Computed values

Ag2HgSiTe3Se [P1, #1] by HSE06 → calculated energy gap 1.20 eV
Ba2GaGeP [P21/m] by r²SCAN → net magnetization 0.00 μB per atom